Calculated properties

amorphous In-Ga-Zn oxide (In:Ga:Zn = 2:1:3), Zn atom (bonded to 4 O at 1.94 to 2.05 Å), defect-free, quenched sample 5 by r²SCAN with semicore states (remark: such values missed their lab check; a learned potential made the glass) -> quadrupole coupling C_Q of ⁶⁷Zn -15.2 MHz
free-standing (111) slab of polar orthorhombic (Pca21) HfO₂ with 6 cation layers, polar axis c, with 1 × (OH⁻ added on the positive face and H⁺ added on the negative face), doped with 2 Gd for Hf and 1 O vacancy per 45 Å² cell, dopants in the outermost cation layer at the polarization's negative face by one-shot HSE06 on r²SCAN+rVV10 orbitals and geometries (remark: not checked against measurements; includes a lasting rearrangement of the host) -> solution energy (taking up bixbyite Gd2O3 and giving off monoclinic HfO2) -0.513 eV per Gd
O vacancy with one H inside, in amorphous SnZnO (cation ratio Sn:Zn = 1:1), charge -1, with H bonded to Sn at 1.72 Å, and 2.58 Å from the nearest O by r2SCAN (remark: a learned potential made the glass; this method's wavenumbers just missed their lab check) -> highest harmonic wavenumber of H 1808 cm-1, Bader charge of H -0.41 e
zinc-blende BP, platinum in an interstitial position by G0W0@r²SCAN + r²SCAN relaxation energies (remark: a lower state may be missing; spin-orbit coupling matters here, and is left out; less sure for a partly filled d or f shell; not converged with the cell's size; not checked against measurements) -> transition level above valence band (+1/0) 0.49 eV
metal-insulator-metal stack (amorphous Al₂O₃, TaN(001) electrodes, O excess of 4.8 atoms/nm²), O atom (bonded to 3 Al at 1.77 to 2.11 Å; 2.1 Å from the defect's centre; 3.4 Å into the amorphous Al2O3 from the electrode's outer plane) at an O vacancy (2.0 Å into the amorphous Al2O3 from the electrode's outer plane) in a stack by LAK ΔSCF on r²SCAN geometries (remark: atoms' shifts narrowly missed their lab check; one small model of the interface; the stack has a lower, rebuilt form; includes a wider rearrangement of the stack; the oxide's binding energies are probably too high) -> core-level O 1s binding energy (from the Fermi level, calibrated to one measured line) 532.11 eV
oxidative addition reaction Ru(CH₂CHCH₂)₂ + CH₃CH₂I → Ru(CH₂CHCH₂)₂(C₂H₅)I in the gas phase by ωB97M-V//ωB97X-D3(BJ) (remark: this method missed its lab check on activation energies; part of the path wasn't followed, so the barrier may be higher; backside and radical paths weren't searched) -> activation enthalpy at 298 K (from separated reactants, singlet path) -41.9 kJ/mol
diamond cubic Si (space group Fd3̄m), pair made of a platinum substitutional and lithium in an interstitial position, charge -1, spin 1, about Cs symmetry, nucleus: Si with 1 Pt at 2.35 Å, 3 Si at 2.35 to 2.40 Å and 1 Li at 2.69 Å, 2.35 Å from the atom with the most spin, mean of 2 alike by PBEsol on HSE06 geometries (remark: the ground state is unsure; sensitive to the k-mesh; rough, as it's sensitive to the k-mesh; the isotropic part lacks core polarization) -> isotropic ²⁹Si hyperfine coupling a -37.3 MHz, axial ²⁹Si hyperfine coupling b (A∥ = a + 2b) -7.02 MHz
sapphire (Al₂O₃), pair made of a carbon substitutional on oxygen and copper in an interstitial position, charge +1, spin 1, about C1 symmetry, nucleus: C with 1 Cu at 1.89 Å and 4 Al at 1.97 to 2.11 Å, part of the defect and with the most spin by r²SCAN on HSE06 geometries (remark: in a test radical the isotropic part was over 25% off the all-electron value) -> isotropic ¹³C hyperfine coupling a 56.6 MHz, axial ¹³C hyperfine coupling b (A∥ = a + 2b) 25.4 MHz
amorphous In-Ga-Zn-O (In:Ga:Zn = 1:4:1), O atom (bonded to 1 In, 1 Ga and 1 Zn; 3.96 Å from the defect) at interstitial H (charge +1; as a hydroxyl; nearest metals Ga at 2.4 Å, Zn at 2.5 Å, In at 2.6 Å, In at 2.8 Å and Zn at 3.4 Å) by r2SCAN (remark: such values missed their lab check; a learned potential made the glass) -> quadrupole coupling C_Q of ¹⁷O 5.56 MHz, field-gradient asymmetry η 0.31
β-Si₃N₄(0001), bare and reconstructed, recoil ejection of Si from the surface, kick along the outward normal to the Si atom, which has 4 Si-N bonds to the surface and lies 0.61 Å below the highest atom, 1.50 nm² cell at 0 K, one trajectory after a recoil of 19.68 eV by r²SCAN molecular dynamics -> gain in potential energy (at 4.74 fs) 2.56 eV, gain in potential energy (at 9.93 fs) 4.82 eV, gain in potential energy (at 14.57 fs) 6.73 eV, gain in potential energy (at 20.62 fs) 8.89 eV, gain in potential energy (at 27.5 fs) 11.19 eV, gain in potential energy (at 34.11 fs) 12.30 eV
rutile GeO₂ (space group P4₂/mnm), zinc substitutional on germanium, charge +1, spin 3/2, about C2h symmetry, nucleus: O with 2 Ge at 1.86 Å and 1 Zn at 1.95 Å, 2.84 Å from the atom with the most spin, mean of 2 alike by HSE06 -> isotropic ¹⁷O hyperfine coupling a -12.9 MHz, axial ¹⁷O hyperfine coupling b (A∥ = a + 2b) -7.62 MHz, quadrupole coupling eQVzz/h of ¹⁷O 8.51 MHz, field-gradient asymmetry η 0.16, net spin on the atom (in its Voronoi cell) 0.149 electrons, net s spin on the atom (in its PAW sphere) 0.006 electrons
polar Pca2₁ phase of Hf₀.₅Zr₀.₅O₂ with 6.25 cat.% Tm and compensating vacancies on 1.56% of O sites, stress-free, one quasi-random Hf15Zr15Tm2O63 cell, single domain, axis 1 the long one and 3 along the polarization as counted from fluorite by HSE06 (remark: not checked against measurements) -> elastic constant C44 88 GPa, elastic constant C55 76 GPa, elastic constant C66 114 GPa